Computed values

Crystal  Symmetry  Case  expt.  Functional  Remark  Result
CdNiAu4  P4/mmm  -  -  r2SCAN meta-GGA  -  DOS within ~0.2 eV of EF 0.378 states/eV per atom
In4N2AsSb  P-4m2  +1.5% uniaxial strain along [100]  -  GAM  -  DOS within ~0.2 eV of EF 0.246 states/eV per atom
La2InO2  I4/mmm  +0.8% biaxial strain in the (001) plane  -  HSE06 hybrid DFT  -  DOS within ~0.2 eV of EF 0.568 states/eV per atom; strain energy per atom 1.222 meV per atom; mean in-plane stress σ∥ (positive = tensile) 0.872 GPa
Zr3S4SeTe  P3m1  -  -  rev-vdW-DF2  -  DOS within ~0.2 eV of EF 0.228 states/eV per atom
Pb3Ge7  I-4m2  -  -  DFT-LDA  -  DOS within ~0.2 eV of EF 0.409 states/eV per atom
V5MnSi2  P-4m2  -0.75% uniaxial strain along [001]  -  mBEEF  -  DOS within ~0.2 eV of EF 0.634 states/eV per atom
In2GaPBi2  I-4m2  -  -  r2SCAN meta-GGA  -  DOS within ~0.2 eV of EF 0.041 states/eV per atom; Voigt–Reuss–Hill shear modulus 23.33 GPa; VRH Young's modulus 59.99 GPa; elastic modulus C11 83.06 GPa; elastic modulus C12 21.07 GPa; elastic modulus C13 35.73 GPa
TiHf2Se3Te3  P3m1  -  -  rev-vdW-DF2  doubtful: the average over energy may be far from the value at the Fermi level itself, and can even change the other way  DOS within ~0.2 eV of EF 0.301 states/eV per atom
CaSc2FeO6  R-3  -  -  mTASK  -  DOS within ~0.2 eV of EF 0.456 states/eV per atom; DOS spin polarization near EF 100 %; maximum local spin moment 3.673 μB
3R-NbS2  -  +3% uniaxial strain along [11-20], other dimensions held  -  rev-vdW-DF2  doubtful: the average over energy may be far from the value at the Fermi level itself, and can even change the other way  DOS within ~0.2 eV of EF 0.978 states/eV per atom
Mn2ZnGa  P4/mmm  -  -  r2SCAN meta-GGA  -  DOS within ~0.2 eV of EF 0.538 states/eV per atom; average Fermi velocity 4.276 10⁵ m/s; DOS spin polarization near EF -42.22 %; maximum local spin moment 3.209 μB
InAuCuPd  Pmmm  -  -  r2SCAN meta-GGA  -  DOS within ~0.2 eV of EF 0.371 states/eV per atom; average Fermi velocity 7.750 10⁵ m/s
VTaSiC3  P3m1  -  -  LAK  -  DOS within ~0.2 eV of EF 0.413 states/eV per atom
rock-salt CoO  Fm-3m  -1.6% biaxial strain in the (110) plane  unstrained CoO (rock salt, Fm-3m): ordered moment 3.8 μB (for Co)  DFT-LDA  not the ground state  DOS within ~0.2 eV of EF 1.944 states/eV per atom; average Fermi velocity 1.676 10⁵ m/s; DOS spin polarization near EF -66.02 %; maximum local spin moment 2.127 μB
ZrTiVN3  P3m1  -  -  r2SCAN meta-GGA  -  DOS within ~0.2 eV of EF 0.514 states/eV per atom
NiFeCaSi2  I-4m2  -  -  rSCAN  doubtful: the average over energy may be far from the value at the Fermi level itself, and can even change the other way  DOS within ~0.2 eV of EF 0.400 states/eV per atom